According to rev-vdW-DF2//r²SCAN+rVV10, the reaction Zr* + 4 F* + 2 CH4(g) → Zr vacancy + ZrF2(CH3)2(g) + 2 HF(g) at a top Zr atom (originally bonded to 6 F; already out on the surface, 6.4 Å from its lattice site) on fluorinated monoclinic ZrO2(-111), with 18.0 F per nm² (in a rebuilt form of the surface, 1.33 nm² cell) (remark: r2SCAN+rVV10 missed its lab check on which materials etch; the surface has many rebuilt forms, and lower ones may exist; the surface is metastable, as it has a lower form) has an energy of the overall reaction per atom removed of 6.78 eV.